Simulation summary

compound & system & method & remark & transition level below conduction band (+1/-1) [eV] \\
\hline
amorphous InGaZnO4 (quenching rate = 270 K/ps) with one O atom replaced by Cl & O site with Ga–O = 1.82 Å and In–O = 2.14, 2.32 Å before defect formation & r²SCAN & a learned potential made the glass; not checked against measurements; one site in one model; includes a lasting rearrangement of the glass; in a larger cell the conduction band may take its electrons & -0.64 \\